Calculated properties

Formula	Case	Method	WBI(Si–Ge_leaving)	IAO atomic charge at the Si centre [e]	IAO charge on the leaving Ge [e]
intermediate in the aqueous oxidation of the Si-Ge bond of Si(OH)3-GeH3 (a cluster model of SiGe) by H2O2 with HCl	3 further explicit waters, etchant at 1 mol/L, its parts already together, multistep oxidation; at this point: adduct	ωB97M-V/SMD//B3LYP-D4	0.87	1.53	0.14
the second transition state in the aqueous cleavage of the Si-Ge bond of Si(GeH3)(OH)2-GeH3 (a cluster model of SiGe) by HF2⁻	4 further explicit waters, etchant at 1 mol/L, associative path; at this point: Si-Ge breaks	ωB97M-V/SMD//B3LYP-D4	0.35	1.48	-0.28